First-principles data

At the HSE06 level, interstitial Cr in C (carbon) (Fd-3m, #227) shows a nearest-neighbour distance dNN of Cr (neighbour: C), charge +2 of 1.74 Å, a nearest-neighbour distance dNN of Cr (neighbour: C), charge +1 of 1.73 Å, a nearest-neighbour distance dNN of Cr (neighbour: C), charge 0 of 1.72 Å and a nearest-neighbour distance dNN of Cr (neighbour: C), charge -1 of 1.76 Å.

According to DD-RSH-CAM, interstitial Pt in α-quartz SiO2 (P3221) (remark: a lower state may be missing; this method missed its lab check on levels) has an E_ZPL (hole capture, initial charge 0) of 6.16 eV, a lattice relaxation energy for hole capture by the 0 charge state of 2.05 eV, an average phonon energy for hole capture in charge state 0 of 59 meV, a lower bound on the Huang–Rhys factor S for hole capture in charge state 0 of 35.1, a classical hole capture barrier (q = 0) of 2.05 eV and a PL band maximum ħω_max for radiative capture of a VBM hole in charge state 0 of 4.10 eV.

At the HSE06 on r2SCAN+rVV10 geometries level, a freestanding HfO2 membrane with (011) faces and 8 cation layers, derived from the monoclinic P21/c polymorph (1 O_ads (peroxide)/37 Å² on each face) (remark: not checked against measurements) shows a surface energy (mean of both faces, relative to the crystal and free O2 at 0 K) of 1.7 J/m^2, a relative energy (references: bulk monoclinic P21/c and free O2, 0 K) of 496.6 meV per cation, an energy of the peroxide-bearing film minus that of the bare film and the O2 consumed, per added O of 0.228 eV, an unsigned vacuum potential jump ΔV_vac between opposite faces of 0.00 eV and a ΔIP vs. bare film (bulk VBM reference, mean of both surfaces) of 1.41 eV.

According to ωB97M-V//ωB97X-D3(BJ), gaseous Ta(NtBu)Cl3 (name: (tert-butylimido)trichlorotantalum) has a cation relaxation energy (E_relaxed − E_neutral geometry) of -0.50 eV and an energy of the optimised anion relative to the vertically formed anion of -0.48 eV.

At the LDA on r2SCAN+rVV10 geometries level, a shorted PbTiO3-based FeCAP (P4mm phase, (001) orientation) with Pt(001) electrodes (17 cation planes thick, ending in PbO, fcc Pt strained to fit the film, single domain, with Ba in place of all the outermost cations at its top interface, polarized away from the top interface) (remark: not checked against measurements; an interface reacted) shows a normal component of the electric field within the film (negative if directed against the polarisation) of -1.6 MV/cm.

According to r2SCAN+rVV10, rutile-type TiO2 ((101) film strained 25% of the way to the lattice of WO2, space group P1, the ideal rutile cell's axes) (remark: not checked against measurements; its symmetry isn't settled) has an a-axis length of 4.593 Å, a unit cell parameter b of 4.660 Å, a unit cell parameter c of 2.942 Å, a volume per f.u. of 31.48 Å^3 and a maximum lattice angle deviation from 90° of 0.9 °.

According to r2SCAN, an O atom (bonded to 3 In and 1 Zn; 3.32 Å from the defect) at interstitial H (charge -1; as a hydroxyl; nearest metals Zn at 2.5 Å, Zn at 2.6 Å, In at 2.6 Å, In at 2.6 Å and In at 2.8 Å) in a-In-Zn-O (cation ratio In:Zn = 2:1) (remark: such values missed their lab check; a learned potential made the glass; it may ionize in a larger cell; metals trap two of the electrons, and in HSE06 such forms are almost never as stable as charge +1; includes a lasting rearrangement of the glass) has a C_Q (e²qQ/h) of ¹⁷O of 1.74 MHz and an EFG tensor asymmetry of 0.59.

According to r2SCAN, the O-F pair (O_N–F_O) in sinoite (disilicon dinitride oxide) (most stable configuration of each charge state) (remark: the pair may not be bound; its two charges lie on unlike sites or axes; not checked against measurements) has a charge-state transition level (0/2+) referenced to the VBM of 1.89 eV, a shift per unit pressure of the (+2/0) defect level measured from the valence band edge, ET − EV of 11 meV/GPa and a pressure coefficient of EC − ε(+2/0) of 55 meV/GPa.

According to detailed balance with unit sticking on optB88-vdW//rev-vdW-DF2, SiH3Cl adsorbed on Ni/Si-terminated NiSi(111) (remark: the same calculation in rev-vdW-DF2 missed its lab check on binding energies) has a log₁₀ of the desorption rate coefficient in s⁻¹ at 200 °C of 11.0, a log₁₀ of the desorption rate coefficient in s⁻¹ at 300 °C of 11.6 and a log₁₀ of the desorption rate coefficient in s⁻¹ at 400 °C of 12.0.

At the CCSD(T)//ωB97X-D3(BJ) level, the ZnH + F⁺ + 2e⁻ channel in the electron ionization of gas-phase ZnHF (remark: not checked against measurements) shows a thermochemical onset at 0 K of 22.92 eV.

According to harmonic transition-state theory on r2SCAN+rVV10//rev-vdW-DF2, Ta(HCl)(NH)Cl* → Ta(NH)Cl* + HCl* on the N-terminated ε-TaN(10-11) surface (remark: the same calculation in rev-vdW-DF2 missed its lab check on barriers; only an estimate, as no saddle converged; a reactant or product has no intact minimum) has a base-10 logarithm of the forward reaction rate constant in s⁻¹ at 200 °C of 8.3, a base-10 logarithm of the forward reaction rate constant in s⁻¹ at 300 °C of 9.1 and a base-10 logarithm of the forward reaction rate constant in s⁻¹ at 400 °C of 9.7.

At the CCSD(T)//ωB97X-D3(BJ) level, gaseous TeOCl (name: chlorooxotellurium) (remark: not checked against measurements) shows a first vertical ionization energy of 9.00 eV, an adiabatic ionization potential of 9.00 eV and a vertical EA of 1.98 eV.

According to RPBE//r2SCAN+rVV10, 1-hexyne adsorbed on bare W(110) surface (surface cell area 1.13 nm²) (remark: not checked against measurements) has an energy change on adsorption of the intact molecule (negative if bound) of -3.24 eV.

According to r2SCAN, interstitial O in amorphous In-Ga-Zn oxide (In:Ga:Zn = 5:1:6) (at a site where it rests at charge 0 as a peroxide ion, with O bonded to In at 2.24 Å, In at 2.31 Å, Zn at 2.42 Å, and O bonded to In at 2.20 Å, In at 2.31 Å, In at 2.35 Å, Fermi level at the conduction band minimum, against ½O2) (remark: a learned potential made the glass; not checked against measurements, and a related check on crystals missed; one site in one model) has an energy required to form the defect in charge state 0 of 0.08 eV and an energy required to form the defect in charge state -2 of -0.97 eV.

According to LAK on r2SCAN geometries, an O atom (bonded to 1 In, 1 Ga and 1 Zn; 3.38 Å from the defect) at an O vacancy (charge 0; the missing O was bonded to 1 In and 2 Ga; nearest metals Ga at 1.9 Å, In at 2.2 Å, Ga at 3.0 Å, In at 3.0 Å and Zn at 3.5 Å) in amorphous InGaZnO4 (a-InGaZnO4) (remark: such values missed their lab check; a learned potential made the glass; includes a lasting rearrangement of the glass; the sign means little, as η is near 1) has a C_Q (e²qQ/h) of ¹⁷O of -4.28 MHz.

At the transition-state theory on rev-vdW-DF2//r2SCAN+rVV10 (no better than guessing on published processes) level, the initial uptake of (cyclopentadienyl)tris(dimethylamido)hafnium after the inhibitor 1-hexyne (100 Pa; a layer with a one-molecule gap in each cell wherever it stays) on bare Cu(111) versus amorphous SiO2 with 4.1 OH per nm² (precursor at 10 Pa) (remark: this method missed its lab check on sticking probabilities; first steps on ideal surfaces, not a film's selectivity; one patch of a glass that a learned potential made; the slab has a lower form; this approach missed its lab check on selectivity; uptake on Cu(111) is rough) shows a decadic logarithm of the uptake rate ratio r(Cu(111))/r(SiO2) at 150 °C of -1.6, a decadic logarithm of the uptake rate ratio r(Cu(111))/r(SiO2) at 250 °C of -32.0 and a decadic logarithm of the uptake rate ratio r(Cu(111))/r(SiO2) at 350 °C of -27.9.